DFT results

We ran PET-OMat-S (machine-learned potential) on Ti₃NbCu₂ [P4/mmm] (remark: without LO-TO splitting) and found that its top zone-centre optical mode is 247 1/cm.